{"compound": "2H-MoS₂", "space_group": "P6₃/mmc, hexagonal", "system": "point defect Ag_Mo", "method": "r2SCAN+rVV10 with HSE06 band edges", "remark": "less sure for a partly filled d or f shell; a charge may not be stable", "transition level above valence band (+1/0) [eV]": 0.04, "transition level below conduction band (+1/0) [eV]": 1.44}
{"compound": "interstitial Al in amorphous Al₂SiO₅", "system": "ground-state site in each structural model, averaged over models", "method": "DD-PBE0 on r2SCAN geometries", "remark": "not checked against measurements; a learned potential made the glass", "transition level above valence band (+1/0) [eV]": 6.37}
{"compound": "one N atom replacing one O atom in amorphous In-Ga-Zn oxide (In:Ga:Zn atomic ratio 1:1:2)", "system": "O site originally coordinated by Ga (1.88 Å) and three Zn (2.02, 2.07 and 2.08 Å)", "method": "DFT-HSE06", "remark": "a learned potential made the glass; not checked against measurements, and a related check on crystals missed; one site in one model; may include the glass's own relaxation; includes a lasting rearrangement of the glass", "transition level above valence band (+1/-1) [eV]": 0.98}
{"compound": "Ru on W's site in free-standing monolayer 2H-WS2", "method": "rev-vdW-DF2", "remark": "such values missed their lab check", "transition level above valence band (+2/+1) [eV]": -0.27, "transition level below conduction band (+2/+1) [eV]": 2.13, "transition level relative to the vacuum level (+2/+1) [eV]": -6.20, "transition level above valence band (+1/0) [eV]": 0.59, "transition level below conduction band (+1/0) [eV]": 1.28, "transition level relative to the vacuum level (+1/0) [eV]": -5.34}
{"compound": "α-quartz SiO2", "space_group": "P3221", "system": "C on Si's site next to interstitial Cu, in its lowest form at each charge", "method": "HSEsol", "remark": "not checked against measurements", "transition level above valence band (+1/0) [eV]": 4.99, "pressure coefficient of the transition level's height above the valence band (+1/0) [meV/GPa]": 356, "pressure coefficient of the transition level's depth below the conduction band (+1/0) [meV/GPa]": -252}
{"compound": "InGaZnO₄", "space_group": "P2/m, monoclinic", "system": "Zn_Ga–Li_Zn center, cation-ordered cell, minimum-energy defect configuration for every charge state", "method": "HSEsol", "remark": "its two charges lie on unlike sites or axes; one charge would lose its carrier to a band; not checked against measurements", "transition level above valence band (+1/0) [eV]": -0.08, "pressure coefficient of the transition level's height above the valence band (+1/0) [meV/GPa]": 15, "pressure coefficient of the transition level's depth below the conduction band (+1/0) [meV/GPa]": 7}
{"compound": "α-Ga₂O₃", "system": "point defect Gd_Ga", "method": "DD-RSH-CAM", "remark": "the host's gap may be too wide; 4f levels left out", "transition level above valence band (+1/0) [eV]": 1.54, "transition level below conduction band (+1/0) [eV]": 4.37}
{"compound": "3C-SiC", "system": "point defect La_Si", "method": "G0W0@r2SCAN + r2SCAN relaxation energies", "remark": "less sure for a partly filled d or f shell; not converged with the cell's size; not checked against measurements", "transition level above valence band (0/-1) [eV]": 1.58}
{"compound": "single Rh atom inserted into an amorphous SiN:H network with 20 at.% H", "system": "ground-state site in each structural model, averaged over models", "method": "DD-PBE0 on r2SCAN geometries", "remark": "not checked against measurements; the glass is a bond-switching model", "transition level above valence band (+1/-1) [eV]": 3.09}
{"compound": "additional Ca atom in carbon-doped oxide (SiCOH) with one methyl per Si atom", "system": "ground-state site in each structural model, averaged over models", "method": "DD-PBE0 on r2SCAN geometries", "remark": "not checked against measurements; the glass is a bond-switching model", "transition level above valence band (+2/0) [eV]": 5.78}
{"compound": "w-AlN", "system": "point defect Si_N, net magnetization 2 μB (q = +3), 3 μB (q = +2)", "method": "HISS", "remark": "one charge is never the lowest (negative U); the spin is unsure; this method missed its lab check", "transition level above valence band (+3/+2) [eV]": 1.90, "transition level below conduction band (+3/+2) [eV]": 4.72}
{"compound": "free-standing single layer of 1T-HfS₂ with one adsorbed indium atom", "method": "rev-vdW-DF2", "remark": "a shallow level, mostly set by the cell's size; depends on the cell's size; such values missed their lab check", "transition level above valence band (+1/0) [eV]": 0.99, "transition level below conduction band (+1/0) [eV]": 0.23, "transition level relative to the vacuum level (+1/0) [eV]": -5.52}
{"compound": "zinc-blende gallium(III) phosphide", "system": "Tc-for-Ga substitution, μ_tot(q = 0) = 0 μB, μ_tot(q = -1) = 1 μB", "method": "DFT-HSE06", "transition level above valence band (0/-1) [eV]": 1.71, "transition level below conduction band (0/-1) [eV]": 0.55}
{"compound": "monoclinic ZrO2", "space_group": "P21/c", "system": "interstitial As", "method": "DFT-HSE06", "remark": "a lower state may be missing; an unsure finite-size correction; the host's gap may be too narrow; this method missed its lab check", "transition level above valence band (+5/+3) [eV]": 1.38, "transition level below conduction band (+5/+3) [eV]": 3.89}
{"compound": "interstitial Ru in amorphous Zn₂SiO₄", "system": "ground-state site in each structural model, averaged over models", "method": "HSE06 on r2SCAN geometries", "remark": "not checked against measurements; a learned potential made the glass", "transition level above valence band (+4/+3) [eV]": 1.11, "transition level above valence band (+3/+2) [eV]": 2.19, "transition level above valence band (+2/+1) [eV]": 2.42, "transition level above valence band (+1/0) [eV]": 3.19}
{"compound": "BN", "space_group": "F-43m", "system": "interstitial C", "method": "DD-RSH-CAM", "remark": "a lower state may be missing; this method missed its lab check", "transition level above valence band (+2/+1) [eV]": 1.52, "transition level below conduction band (+2/+1) [eV]": 5.03, "transition level above valence band (+1/0) [eV]": 2.94, "transition level below conduction band (+1/0) [eV]": 3.60, "transition level above valence band (0/-1) [eV]": 4.61, "transition level below conduction band (0/-1) [eV]": 1.94}
{"compound": "substitutional Sn on the S site in a freestanding puckered SnS monolayer", "method": "r2SCAN+rVV10 with spin–orbit coupling", "remark": "such values missed their lab check", "transition level above valence band (+1/0) [eV]": 0.40, "transition level below conduction band (+1/0) [eV]": 1.38, "transition level relative to the vacuum level (+1/0) [eV]": -4.56, "transition level above valence band (0/-1) [eV]": 1.18, "transition level below conduction band (0/-1) [eV]": 0.60, "transition level relative to the vacuum level (0/-1) [eV]": -3.78}
{"compound": "HfZrO4", "space_group": "P21", "system": "Sb on Hf's site, an ordered alloy", "method": "r2SCAN with HSE06 band edges", "remark": "the host's gap may be too narrow; this method missed its lab check", "transition level above valence band (+1/-1) [eV]": 3.19, "transition level below conduction band (+1/-1) [eV]": 2.51}
{"compound": "cubic BAs", "space_group": "F-43m", "system": "Co on B's site, net spin 2 μB at charge 0 and 3 μB at charge -1", "method": "DFT-r2SCAN", "remark": "this method missed its lab check", "transition level above valence band (0/-1) [eV]": 0.37, "transition level below conduction band (0/-1) [eV]": 1.01}
{"compound": "HfO2", "space_group": "Pca21", "system": "interstitial Ar", "method": "DFT-HSE06", "remark": "the carriers may be the host's own; a lower state may be missing; the host's gap may be too narrow; this method missed its lab check", "transition level above valence band (0/-2) [eV]": 5.07, "transition level below conduction band (0/-2) [eV]": 1.00}
{"compound": "B-Ta₂O₅", "system": "point defect B_Ta", "method": "DD-RSH-CAM", "remark": "the carriers may be the host's own; a charge may not be stable", "transition level above valence band (+4/+3) [eV]": 1.00, "transition level below conduction band (+4/+3) [eV]": 4.66}
{"compound": "alpha-Al₂O₃", "system": "point defect Ta_Al, ground-state structure at each charge state q", "method": "DFT-r2SCAN", "remark": "not checked against measurements", "transition level above valence band (+1/0) [eV]": 4.75, "pressure coefficient of the transition level's height above the valence band (+1/0) [meV/GPa]": 6, "pressure coefficient of the transition level's depth below the conduction band (+1/0) [meV/GPa]": 43}
{"compound": "diamond cubic Si", "system": "point defect Taᵢ, net magnetization 1 μB (q = 0), 0 μB (q = -1)", "method": "DFT-HSE06", "transition level above valence band (0/-1) [eV]": 0.98, "transition level below conduction band (0/-1) [eV]": 0.16, "measured": "Si (Fd-3m): defect level below the conduction band 0.22 eV (for Ta, acceptor, probably interstitial), defect level below the conduction band 0.22 eV (for Ta, acceptor, interstitial)"}
{"compound": "sinoite (Si₂N₂O)", "system": "point defect Al_Si, net magnetization 1 μB (q = 0), 0 μB (q = -1)", "method": "HISS", "remark": "this method missed its lab check", "transition level above valence band (0/-1) [eV]": 1.23, "transition level below conduction band (0/-1) [eV]": 6.20}
{"compound": "zinc-blende GaAs", "system": "point defect F_As", "method": "DFT-HSE06", "remark": "spin-orbit coupling matters here, and is left out", "transition level above valence band (+2/0) [eV]": 0.54, "transition level below conduction band (+2/0) [eV]": 0.81}
{"compound": "cristobalite-like GeSe₂", "space_group": "I4̄2d, tetragonal", "system": "point defect Oᵢ", "method": "DFT-HSE06", "remark": "a lower state may be missing; the guest may have taken a host atom's site; the host's gap may be too narrow; this method missed its lab check", "transition level above valence band (+2/0) [eV]": 0.40, "transition level below conduction band (+2/0) [eV]": 2.09, "transition level above valence band (0/-2) [eV]": 2.10, "transition level below conduction band (0/-2) [eV]": 0.39}
{"compound": "rhombohedral LaAlO₃", "system": "point defect Ru_Al", "method": "DFT-HSE06", "remark": "less sure for a partly filled d or f shell; r2SCAN misplaces the host's 4f levels; the host's gap may be too narrow", "transition level above valence band (+2/+1) [eV]": 1.74, "transition level below conduction band (+2/+1) [eV]": 3.67, "transition level above valence band (+1/0) [eV]": 2.58, "transition level below conduction band (+1/0) [eV]": 2.84, "transition level above valence band (0/-1) [eV]": 3.39, "transition level below conduction band (0/-1) [eV]": 2.03}
{"compound": "Sb substitutional at the Se site of freestanding single-layer InSe", "method": "DFT-HSE06", "remark": "a charge is only barely stable; such values missed their lab check", "transition level above valence band (+1/0) [eV]": 0.05, "transition level below conduction band (+1/0) [eV]": 2.22, "transition level relative to the vacuum level (+1/0) [eV]": -6.38}
{"compound": "β-Si₃N₄", "system": "point defect Ir_Si, net magnetization 1 μB (q = 0), 2 μB (q = -1)", "method": "HISS", "remark": "the spin is unsure; this method missed its lab check", "transition level above valence band (0/-1) [eV]": 3.09, "transition level below conduction band (0/-1) [eV]": 3.53}
{"compound": "diamond-cubic Ge", "space_group": "Fd-3m", "system": "interstitial P", "method": "DFT-HSE06", "remark": "an unsure finite-size correction; a lower state may be missing; spin-orbit coupling matters here, and is left out; a charge may not be stable; this method missed its lab check", "transition level above valence band (+1/0) [eV]": 0.43, "transition level below conduction band (+1/0) [eV]": 0.33, "transition level above valence band (0/-1) [eV]": 0.58, "transition level below conduction band (0/-1) [eV]": 0.17}
{"compound": "Te substitutional at the Ga site of freestanding single-layer GaTe", "method": "rev-vdW-DF2", "remark": "such values missed their lab check", "transition level above valence band (+1/0) [eV]": 0.31, "transition level below conduction band (+1/0) [eV]": 1.14, "transition level relative to the vacuum level (+1/0) [eV]": -5.19, "transition level above valence band (0/-1) [eV]": 0.84, "transition level below conduction band (0/-1) [eV]": 0.61, "transition level relative to the vacuum level (0/-1) [eV]": -4.66}
{"compound": "extra lanthanum atom in amorphous hydrogenated silicon carbide (a-SiC:H) with H content of 42%", "system": "ground-state site in each structural model, averaged over models", "method": "r2SCAN+rVV10 on r2SCAN geometries", "remark": "not checked against measurements; the glass is a bond-switching model", "transition level above valence band (+3/+1) [eV]": 0.13}